DFT results

[DFT (PBEsol)] Lu2SSe2 in C2/m, C2/m-ordered (remark: doubtful: it relaxed to a cell whose proportions differ from the given one's by over 8%): mean electron mass = 0.34 electron masses
[r2SCAN+rVV10] C10H18Br2N4S2Sn in P-1, -1.2% uniaxial strain along [010] (remark: doubtful: the cell's symmetry or starting geometry may have kept it from a lower structure): mean electron mass = 3.12 electron masses
[HSE12s] Hf2SnS4Te2 in P3m1, (0001) plane strained biaxially by -2.4%: calculated band gap = 0.0 eV
[r2SCAN meta-GGA] CrWB8 in Pmn21: volume = 8 Å³ per atom
[DFT-LDA] NaClF in I4/mmm: hole mass (harmonic mean over directions) = 1.732 m_e
[DFT-LDA] Ba6Re2N6O in R-3 (remark: doubtful: it includes the strain energy of another functional's geometry): energy of formation = -1.2 eV per atom
[vdW-DF2] Pt2Co3Ni2Al7 in P2/m, shear strain of +4.5% between the [010] and [100] directions (remark: doubtful): energy relative to the unstrained cell = 7.323 meV/atom, shear stress = 3.935 GPa
[PET-OMat-S (machine-learned potential)] Ir3Ni in P4/mmm: volume = 14 Å³ per atom